Q: What does MACE-MPA-0 (machine-learned potential) give for a neutral missing Ge atom in tetragonal SnGeSi (space group I-4m2, tetragonal) (30-atom cell, from the pure elements)?
A: The energy of formation is 1.48 eV.

Task: estimate the r2SCAN meta-GGA result for a neutral missing Al atom (site 1 of 2) in hexagonal YNi2Al3 (space group P6/mmm, hexagonal) (36-atom cell, from the pure elements).
Answer: energy of formation 3.05 eV

Task: estimate the SevenNet-0 (machine-learned potential) result for a neutral Pd vacancy (site 4 of 5) in MgPd14In (space group P4/mmm) (32-atom cell, from the pure elements).
Answer: energy of formation 0.88 eV

Q: What does r2SCAN meta-GGA give for a neutral Se vacancy in Pd2SnSe3 (space group P-3) (36-atom cell, from the pure elements)?
A: The energy of formation is 1.40 eV.

Task: estimate the r2SCAN+rVV10 result for a neutral Se antisite on the P site in rhombohedral La8P3Se5 (space group R-3m, rhombohedral) (32-atom cell, from the pure elements) (remark: doubtful: it includes the strain energy of another functional's geometry).
Answer: energy of formation -0.65 eV

Q: What does MACE-MPA-0 (machine-learned potential) give for a neutral missing Sc atom (next to 4 Sc and 8 Y) in tetragonal Y5Sc3 (space group P4mm, tetragonal) (32-atom cell, Y-rich)?
A: The energy of formation is 1.79 eV.

Task: estimate the HSE06 hybrid DFT result for a neutral missing In atom (site 1 of 4) in tetragonal SrMg2In9 (space group P4/mmm, tetragonal) (24-atom cell, from the pure elements) (remark: doubtful: it includes the strain energy of another functional's geometry).
Answer: energy of formation 0.26 eV

Q: What does HSE06 hybrid DFT give for a neutral missing Sc atom in cubic Sc6In2N (space group Fm-3m, cubic) (36-atom cell, from the pure elements) (remark: doubtful: it includes the strain energy of another functional's geometry)?
A: The energy of formation is 1.30 eV.

Q: What does PET-OMat-S (machine-learned potential) give for a neutral missing P atom in tetragonal Ga3NP2 (space group I-4m2, tetragonal) (30-atom cell, from the pure elements)?
A: The energy of formation is 2.14 eV.

Task: estimate the HSE06 hybrid DFT result for a neutral missing O atom (site 4 of 14) in alpha-yttrium pyrosilicate (44-atom cell, from the pure elements).
Answer: energy of formation 5.98 eV

Task: estimate the optB88-vdW result for a neutral Mo antisite on the Ti site (site 1 of 2) in orthorhombic Ti2WMoS8 (space group Pmm2, orthorhombic) (24-atom cell, from the pure elements) (remark: doubtful: it includes the strain energy of another functional's geometry).
Answer: energy of formation 0.77 eV

Q: What does r2SCAN meta-GGA give for a neutral Si vacancy (site 2 of 7) in Ir2Pt6GeSi7 (space group Pm) (32-atom cell, from the pure elements)?
A: The energy of formation is 1.79 eV.

Q: What does HSE06 hybrid DFT give for a neutral Te vacancy (site 5 of 6) in CdZn5Te6 (space group P3m1) (36-atom cell, from the pure elements) (remark: doubtful: it includes the strain energy of another functional's geometry)?
A: The energy of formation is 3.30 eV.

Task: estimate the DFT-LDA result for the neutral Ir self-interstitial in tetragonal Ti2Ir2Au (space group P4/mbm, tetragonal) (30-atom cell, from the pure elements) (remark: doubtful: it includes the strain energy of another functional's geometry).
Answer: energy of formation 1.93 eV

Q: What does BEEF-vdW give for a neutral Ga-on-P antisite (site 1 of 6) in Ga7P6As (space group R3m) (42-atom cell, from the pure elements) (remark: doubtful: it includes the strain energy of another functional's geometry)?
A: The energy of formation is 2.64 eV.

Q: What does PET-OMAD-S (machine-learned potential) give for a neutral missing Ca atom in tetragonal Ca2Pt7CuP3 (space group I-4m2, tetragonal) (26-atom cell, from the pure elements)?
A: The energy of formation is 3.74 eV.

Q: What does rev-vdW-DF2 give for a neutral C interstitial in Pd5Au (space group C2/m) (36-atom cell, Au-rich) (remark: doubtful: it includes the strain energy of another functional's geometry)?
A: The energy of formation is 1.18 eV.

Task: estimate the r2SCAN+SOC result for a neutral Sn vacancy in Ni3InSn2 (space group P6/mmm) (36-atom cell, from the pure elements).
Answer: energy of formation 2.09 eV

Task: estimate the optB86b-vdW result for a neutral missing Se atom (site 2 of 3) in triclinic Sb6SSe3Te5 (space group P1, triclinic) (30-atom cell, from the pure elements) (remark: doubtful: it includes the strain energy of another functional's geometry).
Answer: energy of formation 1.42 eV

Task: estimate the r2SCAN meta-GGA result for a neutral missing N atom (site 1 of 2) in hexagonal Zr4InN3 (space group P63/mmc, hexagonal) (48-atom cell, from the pure elements).
Answer: energy of formation 3.79 eV

Task: estimate the SevenNet-l3i5 (machine-learned potential) result for a neutral Tl antisite on the Zr site in orthorhombic TlCdZrF7 (space group Cmcm, orthorhombic) (40-atom cell, from the pure elements).
Answer: energy of formation 10.10 eV

Q: What does HSE06 hybrid DFT give for a neutral Au-on-Ag antisite (next to 4 Te) in AuAg5Te8 (space group I-4) (28-atom cell, from the pure elements) (remark: doubtful: it includes the strain energy of another functional's geometry)?
A: The energy of formation is 0.36 eV.

Q: What does TM give for a neutral Mg-on-Ru antisite in MgRu2Ge2 (space group P4/mbm) (30-atom cell, from the pure elements) (remark: doubtful: it includes the strain energy of another functional's geometry)?
A: The energy of formation is 1.12 eV.

Q: What does r2SCAN meta-GGA give for a neutral Ti antisite on the Zr site in cubic ZrTi3N (space group Pm-3m, cubic) (35-atom cell, from the pure elements)?
A: The energy of formation is -0.26 eV.